When NbO12Rb2U3 (C2/m) is calculated with r2SCAN+U, the atomic volume is 18 Å3/atom.